formula, symmetry, case, method, remark, result
Pt2Au3, R-3m, -, HSEsol, -, N(E) within ~0.2 eV of E_F 0.338 states/eV per atom
AlB2-type VB2, -, "under uniaxial strain of +3% in the [0001] direction, other dimensions fixed", N12, -, N(E) within ~0.2 eV of E_F 0.460 states/eV per atom; mean Fermi velocity ⟨v_F⟩ 4.323 10⁵ m/s; energy difference ΔE with respect to the unstrained lattice 11.35 meV per atom; uniaxial stress (tension positive) 15.56 GPa
NbRu2Cu, P4/mmm, -, DFT-r2SCAN, -, N(E) within ~0.2 eV of E_F 0.931 states/eV per atom; mean Fermi velocity ⟨v_F⟩ 3.390 10⁵ m/s
Pd2AuAl3, P4/mmm, -, DFT-PBEsol, -, N(E) within ~0.2 eV of E_F 0.256 states/eV per atom; shear modulus (VRH average) 40.52 GPa; Hill Young's modulus E_H 112.2 GPa; elastic constant C11 181.4 GPa; elastic constant C12 154.5 GPa; elastic constant C13 148.7 GPa
NbN, R3m, -, optB88-vdW, -, N(E) within ~0.2 eV of E_F 0.472 states/eV per atom; mean Fermi velocity ⟨v_F⟩ 3.182 10⁵ m/s
MoRu2Al, P4/mmm, -, vdW-DF-C09, -, N(E) within ~0.2 eV of E_F 0.591 states/eV per atom; mean Fermi velocity ⟨v_F⟩ 4.863 10⁵ m/s
Ti2CO, P4/mmm, -, r²SCAN-L, -, N(E) within ~0.2 eV of E_F 0.472 states/eV per atom; mean Fermi velocity ⟨v_F⟩ 5.373 10⁵ m/s
VIr7, Fm-3m, -, BEEF-vdW, -, N(E) within ~0.2 eV of E_F 0.828 states/eV per atom; shear modulus (VRH average) 210.1 GPa; Hill Young's modulus E_H 516.6 GPa; elastic constant C11 538.9 GPa; elastic constant C12 207.6 GPa; elastic constant C44 246.4 GPa
TiTe2, R3m, -, HSE06+D3(BJ), -, N(E) within ~0.2 eV of E_F 0.298 states/eV per atom; mean Fermi velocity ⟨v_F⟩ 3.017 10⁵ m/s
Ti3WC4, R-3m, -, DFT-PBEsol, -, N(E) within ~0.2 eV of E_F 0.278 states/eV per atom
Rb2NaCaF6, Fm-3m, under an applied pressure of 6 GPa, DFT-PBEsol, "doubtful: a missing or small moment may come from starting with too little spin, or none", N(E) within ~0.2 eV of E_F 1.836 states/eV per atom
Ta3Nb4, I4/mmm, (110)-plane biaxial strain: +1.5%, optB86b-vdW, -, N(E) within ~0.2 eV of E_F 1.526 states/eV per atom
AuIn2, Fm-3m, -0.8% uniaxial strain along [111], AM05, -, N(E) within ~0.2 eV of E_F 0.343 states/eV per atom; mean Fermi velocity ⟨v_F⟩ 11.88 10⁵ m/s; energy difference ΔE with respect to the unstrained lattice 0.261 meV per atom; uniaxial stress (tension positive) -0.497 GPa
rhombohedral Ni3S2, -, -, WC, -, N(E) within ~0.2 eV of E_F 0.393 states/eV per atom
Ba2Au3Si, Pmm2, -, vdW-DF-cx, -, N(E) within ~0.2 eV of E_F 0.575 states/eV per atom
LaCuGe, P-6m2, -, HISS, -, N(E) within ~0.2 eV of E_F 0.420 states/eV per atom; mean Fermi velocity ⟨v_F⟩ 2.737 10⁵ m/s